Calculated properties

Calculations on the Cu_Zn–V_Zn pair in wurtzite zinc monoxide (No. 186) (charge 0, spin 3/2, about C1 symmetry, nucleus: O with 1 Cu at 1.90 Å and 3 Zn at 2.01 to 2.02 Å, 1.9 Å from the atom with the most spin, mean of 2 alike) with r2SCAN on HSE06 geometries (remark: another electronic state than HSE06's; sensitive to the k-mesh) yield a CQ(¹⁷O) of -3.37 MHz and a local spin population from Voronoi analysis of 0.198 electrons.
Calculations on Sn on Hf's site next to a vacancy of O in monoclinic HfO2 (P21/c) (charge +1, spin 1/2, on the O site with 3 Hf at a mean 2.08 Å, about C1 symmetry, nucleus: Hf with 6 O at 2.01 to 2.21 Å, 3.38 Å from the atom with the most spin) with HSE06 hybrid DFT (remark: this charge is never the stable one; the isotropic part lacks core polarization) yield a ¹⁷⁷Hf HFC principal value Aii (lowest in magnitude) of 10.5 MHz, a ¹⁷⁷Hf HFC principal value Aii (second largest in magnitude) of 11.1 MHz and a ¹⁷⁷Hf principal hyperfine coupling constant (largest in magnitude) of 15.0 MHz.